Formula & Symmetry & Case & Method & Remark & a$_{iso}$(¹¹⁹Sn) [MHz] & ¹¹⁹Sn dipolar hyperfine coupling T (A∥ = a$_{iso}$ + 2T) [MHz] \\
\hline
rutile SnO2 & P42/mnm & Ga on Sn's site next to Ta on Sn's site, charge +1, spin 1/2, about Cs symmetry, nucleus: Sn with 6 O at 2.05 to 2.09 Å, 4.73 Å from the atom with the most spin, mean of 2 alike & DD-PBE0 on HSE06 geometries & the isotropic part lacks core polarization & 19.3 & -1.09 \\